Computed values

With DFT-r2SCAN, we obtain for zinc interstitial at the extrinsic Frank partial in silicon (Si) in Fd-3m (Burgers vector 1/3⟨111⟩, line along ⟨110⟩, fault plane (111), core structure: 5/7 ring, with every atom fourfold, one defect per 15.4 Å of line) a distance from Zn to its nearest atom (at the core, charge 0) of 2.28 Å, a Löwdin charge of Zn (at the core, charge 0) of 1.15 e, a distance of its best site from the core's centre (charge 0) of 2.1 Å and an excess Voronoi volume of its best site in the clean core (charge 0) of 2.4 %.

Calculations on the band of the bend of GeH bonded to three Ge (8 modes per cell) on Ge(100)-2×1 saturated with one OH and one H per dimer (OH groups aligned on one side of the row) (1.3 nm² cell) with r²SCAN+rVV10 (remark: not checked against measurements; this method's intensities are noisy on Si and Ge, and weak ones by twofold or more) yield an infrared intensity (per cell, field normal to the surface) of 3.6 km/mol.

With r²SCAN+rVV10, we obtain for a cluster of 4 Ir atoms on the bare NiAl(110) surface (unreacted with the surface) (remark: this method missed its lab check; a larger cell may hold a lower, longer shape; rests on an intact structure that is metastable against reacting with the surface) an energy of the heaped or upright form less the flat-lying form of 1.28 eV.

Calculations on the reaction [Sr(H2O)9]²⁺ ⇌ [Sr(OH)(H2O)7]⁺ + H2O + H⁺ in aqueous solution with ωB97M-V/SMD//B3LYP-D4 with no outer waters and a literature proton hydration energy (remark: this method missed its lab check; the method's mean absolute error on like measurements is 4.1 log units) yield a pKa at 25 °C of 14.8 and a standard Gibbs energy of reaction at 25 °C of 84.4 kJ/mol.

Calculations on an O atom (bonded to 3 In and 1 Zn at 2.02 to 2.22 Å) in amorphous multicomponent oxide with In, Ga and Zn cations in a mole ratio of 3:1:1 (defect-free, quenched sample 3) with r²SCAN with semicore states (remark: such values missed their lab check; a learned potential made the glass) yield a quadrupole coupling C_Q of ¹⁷O of 2.18 MHz.

Calculations on an O vacancy in amorphous InGaZnO4 of low density (5.53 g/cm³) (168-atom sample no. 1) with HISS + transition-state theory with r²SCAN prefactors (remark: a learned potential made the glass; not checked against measurements) yield an activation energy of the defect's diffusivity (charge +2, 100 to 400 °C) of 1.57 eV and a log10 of the diffusivity's Arrhenius prefactor in cm²/s (charge +2, 100 to 400 °C) of -1.6.

Calculations on a Fe-for-Si substitution (Fe_Si) in beta-silicon nitride (charge -2, 4 unpaired electrons, no free-carrier scattering, 1e20 defects/cm³, averaged over directions) with HSE06 (partly with r²SCAN force constants) + T-matrix and Boltzmann transport (remark: the same calculation in r2SCAN missed its lab check on dopants that give free carriers; leaves out scattering by the defect's spin or reorientation; may not be converged in the phonon mesh; this method makes the pure crystal's conductivity far too high) yield a lattice thermal conductivity at 300 K (with only the defect's mass change) of 150 W/(m K).

Calculations on H2O adsorbed on a full inhibitor layer of HCOOH (bound by HCOOH → CHO2* + ½ H2; 6.7 per nm²) on bare Cu(111) (1.48 nm² cell, gas at 10 Pa) with transition-state theory on optB88-vdW//r²SCAN+rVV10 (remark: r2SCAN+rVV10 missed its lab check on layers' densities and losses; includes a rearrangement of the surface) yield a log10 of the equilibrium fractional coverage by the intact molecule, ignoring reactions (250 °C) of -7.5.

With DFT-r2SCAN, we obtain for Mn substituting for Rh at the Σ5 (310)[001] symmetric tilt grain boundary in RhAl with the CsCl structure (substituting for Rh 2.1 Å from the boundary plane, one solute atom per 0.84 nm²) (remark: not checked against measurements) a segregation energy from a substitutional site in bulk RhAl (negative if bound) of -0.11 eV.

With scalar-relativistic LDA, we obtain for a neutral Fe atom interacting with a neutral Hg atom in vacuum (lowest electronic state found, head-on collision, by centre-of-mass energy) (remark: not checked against measurements) a distance of closest approach (at 1000 eV) of 0.654 Å and a distance of closest approach (at 3000 eV) of 0.4762 Å.

With DFT-r2SCAN, we obtain for Ce-doped polar orthorhombic ZrO2 (Pca2₁) with Ce on 12.5% of cation sites ((111) film at 0% biaxial strain, one quasi-random Zr28Ce4O64 cell, single domain, axis 1 the long one and 3 along the polarization as counted from fluorite) (remark: not checked against measurements) an elastic constant C11 of 325 GPa, an elastic constant C22 of 375 GPa, an elastic constant C33 of 373 GPa, an elastic constant C23 of 132 GPa, an elastic constant C13 of 106 GPa and an elastic constant C12 of 131 GPa.

Calculations on an antiparallel bilayer of CdI2-type CaCl2 on InSe sliding from AbbA BaC to AbbA CbA stacking (sites lettered from the bottom, anions in capitals, strained to a common lattice) with DFT (LDA) (remark: not checked against measurements) yield a lattice constant of 3.962 Å, a change in the electrostatic potential step (vacuum above minus below) of 106.8 mV, a switchable 2D polarization (half the magnitude of the change in the vertical dipole per area) of 0.473 pC/m, a sliding barrier (out of AbbA BaC stacking) of 20.21 meV per unit cell, a sliding barrier per area (out of AbbA BaC stacking) of 1.487 meV/Å² and a sliding barrier (out of AbbA CbA stacking) of 13.20 meV per unit cell.

With DD-PBE0 on HSE06 geometries, we obtain for the Si–O complex (Si_In–O_i) in bixbyite indium oxide in Ia-3 (charge +2, spin 1/2, on the In site with 6 O at a mean 2.19 Å, about C1 symmetry, nucleus: In with 6 O at 2.11 to 2.21 Å, 4.47 Å from the atom with the most spin) (remark: the isotropic part lacks core polarization) an isotropic ¹¹⁵In hyperfine coupling a of -18.8 MHz and an axial ¹¹⁵In hyperfine coupling b (A∥ = a + 2b) of 1.58 MHz.

With r²SCAN+rVV10//rev-vdW-DF2, we obtain for AlClI on Al-terminated Al3Ta(110) (remark: the same calculation in rev-vdW-DF2 missed its lab check) a formation energy (against Al(s), HCl(g), HI(g) and H2(g)) of -3.41 eV.

Calculations on AlN (wurtzite), In content 33.3% of cation sites ((0001) film at 0% biaxial strain, one quasi-random Al32In16N48 cell, single domain) with r²SCAN+rVV10 (remark: not checked against measurements) yield an elastic constant C11 of 328 GPa, an elastic constant C12 of 130 GPa, an elastic constant C13 of 105 GPa, an elastic constant C33 of 333 GPa and an elastic constant C44 of 89 GPa.

With r²SCAN+rVV10, we obtain for the etch step NF3(g) → F (on 1 Ru) + NF2 (on 1 Ru) (NF3 breaking its N-F bond) on (10-10)-oriented ruthenium with a clean surface (0.92 nm² cell) (remark: not checked against measurements; r2SCAN+rVV10's magnetism here may be an artefact) a reaction energy (from the separated reactants to the product) of -3.21 eV.